We ran r2SCAN+rVV10 on a shorted capacitor of polar (Pca21) Hf0.5Zr0.5O2 (001) between Rh(110) electrodes (8 cation planes thick, ordered alloy, fcc Rh strained to fit the film, abrupt single-domain model, polarization counted from cubic fluorite, polarized from bottom to top, with one O vacancy in the outermost layer at the bottom interface, one per 79 Å², neutral cell, planes counted from the interface that the polarization points away from) (remark: not checked against measurements) and found that its Fermi-level-referenced band shift from the defect at cation plane 1 is -0.18 eV, its Fermi-level-referenced band shift from the defect at cation plane 2 is -0.15 eV, its Fermi-level-referenced band shift from the defect at cation plane 3 is -0.13 eV, its Fermi-level-referenced band shift from the defect at cation plane 4 is -0.10 eV, its Fermi-level-referenced band shift from the defect at cation plane 5 is -0.07 eV and its Fermi-level-referenced band shift from the defect at cation plane 6 is -0.05 eV.